Simulation summary

formula; case; functional; remark; isotropic part of the zinc-67 hyperfine coupling [MHz]; ⁶⁷Zn anisotropic hyperfine constant b (A∥ = a + 2b) [MHz]
B4 ZnO; nitrogen at the oxygen position neighboring sulfur at the oxygen position, charge 0, spin 1/2, about Cs symmetry, nucleus: Zn with 3 O at 1.96 Å and 1 S at 2.29 Å, 5.22 Å from the atom with the most spin; DD-PBE0 on HSE06 geometries; the isotropic part lacks core polarization; 3.76; 1.42